solid V(C11H21Si2)2 (C11H21Si2 has SMILES C[Si](C)(C)c1cc[c-]([Si](C)(C)C)c1), molecular crystal, space group C2/c, 2 formula units per primitive cell / rev-vdW-DF2 (remark: this method missed its lab check on differences between like compounds) / change in zero-point energy on sublimation -3.6 kJ/mol